According to rev-vdW-DF2, an ordered monolayer of the phosphonic acid C12H27O3P (R-PO(OH)2 → RPO3* + H2, R = dodecyl) on bare Ru(0001) (4.54 molecules per nm², 2 per cell) has a number of gauche defects in the chains of 0 per cell, a mean molecule–substrate bond count of 3 per molecule and a mean d(O_mol–Ru_surf) of 2.04 Å.
At the RPBE//rev-vdW-DF2 level, the reaction Al(CH3CH(CH2)CH3)(CH2CHCH2)* → Al(CH3CH(CH2)CH3)* + CH2CHCH2* on Al/Rh-terminated RhAl(110) shows a forward barrier E_a,fwd, referenced to the adsorbed reactant of 0.29 eV.
At the PBE0-D3(BJ)/SMD//B3LYP-D4 level, the aqueous reaction NH2OH + SiH2(SiH3)2 → SiH2(ONH2)(SiH3) + SiH4 (undissociated molecules at 1 mol/L in pure water, no explicit solvent) (remark: checked against only a few measurements) shows a reaction Gibbs energy Δ_rG at 25 °C of -41.4 kJ/mol.
At the optB88-vdW//r²SCAN+rVV10 level, ZrCl4 adsorbed on non-crystalline SiO₂ with 4.1 surface OH groups per square nanometer (A = 1.45 nm² per cell) (remark: not checked against measurements; one patch of a glass that a learned potential made; the slab has a lower form) shows a molecular E_ads, negative for exothermic adsorption of -1.28 eV.
According to r²SCAN + spin-orbit coupling + Boltzmann transport with a constant mean free path, orthorhombic Al3 La1 Ni2 (Cmcm, #63) (r2SCAN-relaxed structure, c < b < a) (remark: not checked against measurements) has a transverse orbital magnetoresistance ratio averaged over three axes for field times mean free path of 100 T nm of 2.0 %, a transverse orbital magnetoresistance ratio averaged over three axes for field times mean free path of 1000 T nm of 53 %, an orbital Δρ/ρ (B ∥ I, three-axis average, Bℓ = 100 T nm) of 1.0 % and an orbital Δρ/ρ (B ∥ I, three-axis average, Bℓ = 1000 T nm) of 17 %.
At the PBE0-D3(BJ) level, the gas-phase reaction Rh(thd)(cod) + H2 → RhH(cod) + Hthd (cod: 1,5-cyclooctadiene, thd: 2,2,6,6-tetramethyl-3,5-heptanedionato) (remark: not checked against measurements) shows a reaction enthalpy at 298 K of 164.7 kJ/mol and an entropy of reaction at 298 K and 1 bar of 90 J/(mol K).
According to transition-state theory on HSE06-D3(BJ)//r²SCAN+rVV10, the reaction Mo(CO)6 → Mo(CO)5* + CO at a full inhibitor layer of aniline (bound by aniline + OH* → C6H6N* + H2O; 4.5 per nm²) on non-crystalline Al₂O₃ with 7.2 surface OH groups per square nanometer (in-plane cell area 1.11 nm², pressure of the gas 10 Pa) (remark: not checked against measurements; from a constrained structure, not a true saddle; one patch of a glass that a learned potential made; the final products' energy is unknown; the slab has a lower form; with estimated vibrations) has a log10 of the net rate per site in s⁻¹ at 150 °C, for this reaction in the absence of competing ones of -91.2, a log10 of the net rate per site in s⁻¹ at 250 °C, for this reaction in the absence of competing ones of -73.8 and a log10 of the net rate per site in s⁻¹ at 350 °C, for this reaction in the absence of competing ones of -62.0.
At the HSE06 ΔSCF on r²SCAN+rVV10 geometries level, an F atom (bonded to Hf of the surface) of reacted XeF2 (split into Xe (on Hf) and 2 × F (on Hf)) on hydroxylated monoclinic HfO₂ (-111) facet with 2.3 terminal OH and 2.3 μ-OH groups per nm² (surface coverage 0.76 nm⁻²) (remark: its lab check passed, but had no case like this; other products may be lower) shows an E_B(F 1s) (adsorbate-free surface E_vac = 0, calibrated to one experimental line) of 688.61 eV.
According to LAK on r²SCAN geometries, an O atom (bonded to 2 Ga and 1 Zn; 3.67 Å from the defect) at an O vacancy (charge +2; the missing O was bonded to 2 In and 1 Zn; nearest metals In at 2.2 Å, Ga at 2.4 Å, Zn at 2.7 Å, Ga at 3.0 Å and In at 3.0 Å) in amorphous InGaZnO₄ (a-InGaZnO₄) (remark: such values missed their lab check; a learned potential made the glass) has a ¹⁷O quadrupole coupling constant (C_Q) of 5.28 MHz.
At the HISS level, V(O) in orthorhombic Si₂N₂O (disilicon dinitride oxide) (Cmc2₁, #36) (total magnetic moment 0 μB for q = 0 and 1 μB for q = -1) (remark: such values missed their lab check) shows an E_rel (q = 0, from the q = -1 geometry) of 1.15 eV, a Huang-Rhys parameter for charge state 0, from the relaxed geometry of charge state -1 of 17, a ħω_eff, charge state q = 0, along the 0/-1 configuration coordinate of 58 meV, an E_rel (q = -1, from the q = 0 geometry) of 1.02 eV, a Huang-Rhys parameter for charge state -1, from the relaxed geometry of charge state 0 of 15 and a ħω_eff, charge state q = -1, along the 0/-1 configuration coordinate of 57 meV.
According to TASK on r²SCAN+rVV10 geometries, a shorted MIM capacitor with a wurtzite AlN(0001) dielectric and W(110) electrodes (single-domain film of 6 cation layers, sharp interfaces, bcc W electrodes strained to the film lattice) (remark: not checked against measurements; the film is so thin that its interfaces distort its middle) has an electric field across the film thickness (negative when opposing the polarisation) of 7.3 MV/cm.
At the r²SCAN+rVV10 level, one ruthenium adatom on a 1×1 commensurate palladium overlayer two atomic layers thick on W(110) (remark: not checked against measurements; the adatom is metastable, as it's lower once it enters or rearranges the surface; the added element's arrangement is assumed) shows an adatom migration barrier for hopping in the most favourable direction of 0.814 eV.
According to rev-vdW-DF2, NBN_ads on rhodium (111) (remark: this method missed its lab check) has a formation energy relative to NH₃(g), BH₃(g) and H₂(g) of -0.06 eV.
At the a collision-limit estimate on ωB97M-V//PBE0-D3(BJ) level, the gas-phase reaction CrO2(OtBu)2 → CrO2(OtBu) + OtBu (remark: not checked against measurements; unsure, as CCSD(T) disagrees) shows a log10 k_∞ (s⁻¹), upper bound, 200 °C of -9.7, a log10 k_∞ (s⁻¹), upper bound, 300 °C of -4.3 and a log10 k_∞ (s⁻¹), upper bound, 400 °C of -0.5.
According to r²SCAN+rVV10, a free-standing (100) slab of antipolar orthorhombic (Pbca) ZrO₂ with 6 cation layers (indexed with a = 10.1 Å, b = 5.3 Å, c = 5.1 Å, 2 × (O → NH) per 27 Å² on each surface) (remark: not checked against measurements; sensitive to the arrangement of H; the k-mesh can miss a band edge) has an electron affinity E_vac − E_C (bulk E_C, avg. of both faces) of 1.94 eV.
According to r2SCAN, an In atom (bonded to 6 O; 2.78 Å from the defect) at interstitial H (charge -1; as a hydroxyl; nearest metals In at 2.8 Å, In at 2.8 Å, In at 2.9 Å, In at 3.0 Å and In at 3.1 Å) in a-InGaZnO (In:Ga:Zn = 2:1:1) (remark: such values missed their lab check, which had only other elements; a learned potential made the glass; it may ionize in a larger cell; metals trap two of the electrons, and in HSE06 such forms are almost never as stable as charge +1; includes a lasting rearrangement of the glass) has a ¹¹⁵In C_Q of -303 MHz and an asymmetry parameter of the nuclear quadrupole interaction of 0.61.
At the r²SCAN with semicore states level, an O atom (bonded to 4 In at 2.10 to 2.30 Å) in amorphous In-Ga oxide (In:Ga = 3:1) (defect-free, quenched sample 3) (remark: such values missed their lab check; a learned potential made the glass) shows a ¹⁷O quadrupole coupling constant (C_Q) of 2.66 MHz.
At the PBE0-D3(BJ)/SMD//B3LYP-D4 level, the aqueous cleavage of the Si-O bond of SiF3-OB(OH)3⁻ (a cluster model of borosilicate glass) by water (helped by H3PO4) (3 extra explicit H2O, [etchant] = 1 M, associative alternative to the lowest pathway found) (remark: this method missed its lab check; rough, as a constrained structure stands in for a saddle) shows a Δ‡G at 25 °C (greatest increase from the reactants or any preceding local minimum) of 25.4 kJ/mol.
At the optB88-vdW//rev-vdW-DF2 level, MoBr₃ adsorbate on the silicon-terminated (112) face of tetragonal-phase MoSi₂ (remark: the same calculation in rev-vdW-DF2 missed its lab check on binding energies) shows a ΔG_ads (harmonic approximation, 200 °C, 10 Pa) of -3.50 eV, a ΔG_ads (harmonic approximation, 300 °C, 10 Pa) of -3.20 eV and a ΔG_ads (harmonic approximation, 400 °C, 10 Pa) of -2.91 eV.
At the harmonic transition-state theory on RPBE//rev-vdW-DF2 level, *CH₃N(C)CH₂CN(CH₃)CH₃ + *O → *CH₃N(C)CH₂CN(CH₂)CH₃ + *OH on Ni(111) shows a log10 of the forward rate constant in s⁻¹ at 200 °C, per site at unit coverages of 2.1, a log10 of the forward rate constant in s⁻¹ at 300 °C, per site at unit coverages of 4.1, a log10 of the forward rate constant in s⁻¹ at 400 °C, per site at unit coverages of 5.6 and a log10 k_b (s⁻¹ per site, unit coverages) at 300 °C of 5.7.
According to PBE0-D3(BJ) on r²SCAN+rVV10 geometries, the reaction Si-O + H2O → Si-OH + H-O of one molecule with one Si-O bond in non-crystalline Na₂Si₂O₅ (one typical scissile bond of 1.56 Å, first coordination shell of the attacked Si: 4 O, of the leaving O: 1 Si, 3 Na at 112°, 113° and 144° from the bond) (remark: not checked against measurements; a learned potential made the glass; other bonds change too; the search is unsure in glasses with a metal; includes a lasting rearrangement of the glass) has an insertion energy of the intact molecule from the gas phase to a site beside the bond in the empty glass of -0.42 eV.
According to RPBE//rev-vdW-DF2, Ti(CH₃NCH₂) adsorbed on Si-terminated TiSi₂(111) (Strukturbericht C54) (remark: the same calculation in rev-vdW-DF2 missed its lab check) has a formation energy w.r.t. Ti(s) + CH₄(g) + NH₃(g) + H₂(g) of 1.83 eV.
At the rev-vdW-DF2 on r²SCAN+rVV10 geometries level, one Na atom on a free-standing trigonal-prismatic (1H) WS₂ monolayer missing two adjacent S atoms from its upper face (remark: not checked against measurements) shows a ΔE‡ for downward passage through the sheet, relative to the landing site on the upper face of 7.46 eV and a permeation barrier through the sheet from the lower side, relative to the adsorption site where the atom lands of 7.19 eV.
At the PBE0-D3(BJ) level, gaseous AlMe3(OMe2) shows a dipole moment of 4.49 D, a HOMO eigenvalue of -6.79 eV, a calculated ε_LUMO − ε_HOMO of 6.37 eV, a ZPE of 495.7 kJ/mol, a standard entropy S° at 298 K of 458 J/(mol K) and a harmonic wavenumber of the most intense infrared absorption of 734 cm^-1.